crystal, space group, case, functional, remark, result
a-In-Ga-O (cation ratio In:Ga = 1:2), -, "O atom (neighbours Ga at 1.83 Å (which has 4 O), In at 2.08 Å (5 O), In at 2.08 Å (4 O); 2.09 Å from the defect) at an O vacancy holding one H (charge +1; as H on metal; the missing O was bonded to 4 In; nearest metals In at 2.1 Å, In at 2.2 Å, In at 2.3 Å, Ga at 3.3 Å and In at 3.6 Å)", HSE06 on r²SCAN geometries, such values missed their lab check; a learned potential made the glass, quadrupole coupling C_Q of ¹⁷O 5.80 MHz; field-gradient asymmetry η 0.41
titanium trialuminide, "I4/mmm, tetragonal", "vacancy-mediated In diffusion, on Al's site, paired with a vacancy of Al", optB86b-vdW on r²SCAN geometries, the same calculation in r2SCAN missed its lab check; an upper bound, activation energy of diffusion at a fixed vacancy concentration 0.57 eV
gas-phase reaction Ru(C2H5)Cp(CO) + SiF(OH)(OSiH3)2 → RuH(OSiF(OSiH3)2)(C2H5)Cp(CO), -, second reactant: a molecular model of a silanol beside a fluoride; surface modeled: silica, ωB97M-V//ωB97X-D3(BJ), not checked against measurements, "activation enthalpy at 298 K (from separated reactants, singlet path) 64.6 kJ/mol"
"thermal ALD of Al3Sc on Al/Sc-terminated Al3Sc(111) from Sc(Me-amd)3, then AlCl3, then H2", -, "doses: 10 Pa for 2 s then 100 Pa for 10 s then 100 Pa for 10 s, with 5 s purges, Me-amd: N,N'-dimethylacetamidinate", a mean-field microkinetic model on RPBE//rev-vdW-DF2 (worse than guessing on published processes), "this model missed its lab check; the precursor already loosens a ligand as it lands; the model has no sink for the precursor's carbon, so any that stays limits growth; saturation is unsure, as dense layers rebuild the surface; no growth of Al3Sc, with solid ScCl3 favoured; that may be false, as this functional puts deposition too far uphill", net Al growth per cycle (100 °C) -0.17 atoms/nm²; net Sc growth per cycle (100 °C) -0.056 atoms/nm²
gaseous MoH2Cl2⁺, -, "quartet, rearranged, cation of: dichlorodihydridomolybdenum", r²SCAN-D4//ωB97X-D3(BJ), a ground state's spin is unsure, electronic energy of the doublet relative to the quartet -0.07 eV
bare W(110), -, "reaction Ta(NtBu)(NMe2)3 → Ta(NMe2)3* + NtBu* (Ta(NtBu)(NMe2)3 = (tert-butylimido)tris(dimethylamido)tantalum), 1.13 nm² cell", rev-vdW-DF2//r²SCAN+rVV10, not checked against measurements, "reaction energy (from the separated reactants to the adsorbed products, with the surface annealed) -4.88 eV"
neutral Be atom interacting with a neutral Te atom in vacuum, -, "lowest electronic state found, relative to the separate atoms", scalar-relativistic LDA, not checked against measurements, interaction energy (0.125 Å apart) 9492.9 eV; interaction energy (0.15 Å apart) 6929.6 eV; interaction energy (0.2 Å apart) 4092.3 eV; interaction energy (0.25 Å apart) 2583.7 eV; interaction energy (0.3 Å apart) 1704.9 eV; interaction energy (0.35 Å apart) 1176.2 eV
pristine amorphous HfO2 surface, -, "reaction Hf* + 2 AlCl3(g) → [2 Al in Hf's place, with 2 Cl adsorbed]* + HfCl4(g) at a top Hf atom (originally bonded to 5 O), 1.19 nm² cell", rev-vdW-DF2//r²SCAN+rVV10, not checked against measurements; one patch of a glass that a learned potential made; the new atom lies far from the old one's site, reaction energy of the conversion -3.52 eV
isolated V atom on free-standing monolayer h-BN with a four-atom hole (one N and its 3 neighbours) passivated by one H on each of its 6 rim atoms, -, at the transition state for passing through, r²SCAN+rVV10, -, distance from the sheet's mid-plane 0.38 Å; Bader charge of V 0.38 e; Hirshfeld moment of V 3.95 μB; net spin moment 5 μB; shortest V-N distance 2.19 Å; deformation energy of the sheet 0.96 eV
BaAl2Si2, "I4/mmm, tetragonal", r2SCAN structure, LAK, -, ballistic conductance per area (across the (001) plane) 0.149 ×10¹⁵ S/m²; ballistic conductance per area (across the (100) plane) 0.168 ×10¹⁵ S/m²; ballistic conductance per area (across the (110) plane) 0.171 ×10¹⁵ S/m²; ballistic conductance per area (across the (101) plane) 0.169 ×10¹⁵ S/m²; ballistic conductance per area (across the (111) plane) 0.172 ×10¹⁵ S/m²
initially clean Ru(0001) after adsorption of 4.0 Cl atoms per nm², -, "reaction Cl(g) → Cl(surface), 0.76 nm² cell", rev-vdW-DF2//r²SCAN+rVV10, r2SCAN+rVV10 missed its lab check, mean reaction energy (from zero up to this coverage) -3.97 eV
C2H4* → CH2CH* + H* on the Si-terminated Mo5Si3(110) surface, -, -, harmonic transition-state theory on optB88-vdW//rev-vdW-DF2, the same calculation in rev-vdW-DF2 missed its lab check on barriers, "log10 of the forward rate constant in s⁻¹ (200 °C) 4.7; log10 of the forward rate constant in s⁻¹ (300 °C) 6.0; log10 of the forward rate constant in s⁻¹ (400 °C) 7.0; log10 of the backward rate constant in s⁻¹ (300 °C, per site at unit coverages) 7.0; log10 of the reaction probability per collision from the gas (300 °C) 0.0"
TiTaN2, "I41/amd, tetragonal", "Ru_i migration, an ordered alloy", r2SCAN meta-GGA, -, Bader charge of Ru (in the lowest state) -0.13 e; magnetic moment of Ru (in the lowest state) 0.0 μB; relaxation volume (in the lowest state) 24.3 Å³; shortest Ru-N distance (in the lowest state) 2.00 Å; shortest Ru-Ti distance (in the lowest state) 2.17 Å
a-InGaZnO (In:Ga:Zn = 5:1:6), -, "Ga atom (bonded to 4 O at 1.85 to 1.89 Å), defect-free, quenched sample 3", r²SCAN with semicore states, such values missed their lab check; a learned potential made the glass, quadrupole coupling C_Q of ⁷¹Ga 25.0 MHz
reaction SiCl2BrI(g) + e⁻ → SiCl2Br⁺(g) + I⁻(g) + e⁻, -, -, B2GP-PLYP-D3(BJ)//ωB97X-D3(BJ), not checked against measurements, thermochemical threshold energy at 0 K 7.85 eV
the aqueous cleavage of the Si-N bond of Si(NH2)2F-NHSiH3 (a cluster model of silicon nitride) by HF2⁻, -, "4 further explicit waters, etchant at 1 mol/L, associative path", ωB97M-V/SMD//B3LYP-D4, this method missed its lab check, "Gibbs energy of the reactant complex relative to the separated reactants (25 °C) 21.8 kJ/mol; Gibbs energy of the first transition state relative to the separated reactants (Si-F forms and H transfer, 25 °C) 34.7 kJ/mol; Gibbs energy of the first intermediate relative to the separated reactants (adduct, 25 °C) 6.7 kJ/mol; Gibbs energy of the second transition state relative to the separated reactants (H transfer, 25 °C) 11.4 kJ/mol; Gibbs energy of the second intermediate relative to the separated reactants (adduct, 25 °C) -31.1 kJ/mol; Gibbs energy of the third transition state relative to the separated reactants (Si-F forms, 25 °C) 12.1 kJ/mol"